{"compound": "gaseous TaEtCl4", "system": "name: tetrachloro(ethyl)tantalum", "method": "binary-encounter-Bethe (BEB) theory on G0W0 levels//ωB97X-D3(BJ)", "remark": "not checked against measurements", "electron-impact ionization rate coefficient (Maxwellian electrons, kT = 2 eV) [m³/s]": 4.3e-16, "electron-impact ionization rate coefficient (Maxwellian electrons, kT = 3 eV) [m³/s]": 4.3e-15, "electron-impact ionization rate coefficient (Maxwellian electrons, kT = 5 eV) [m³/s]": 3.1e-14, "electron-impact ionization rate coefficient (Maxwellian electrons, kT = 10 eV) [m³/s]": 1.7e-13}
{"compound": "β-Si3N4(0001) (F: 6.0 nm⁻², NH: 6.0 nm⁻²)", "system": "etch step (*N)SiF3 + H(g) → *N• + SiHF3(g) (H• breaking the last Si-N back bond, from the Si side; once the site has reacted with 2 HF), 1.50 nm² surface cell", "method": "r²SCAN+rVV10", "change in the cell's outward dipole (at the transition state, from the surface before the step) [e Å]": -0.39, "change in the cell's outward dipole (after the step, with any gaseous product gone, from the surface before the step) [e Å]": 0.16}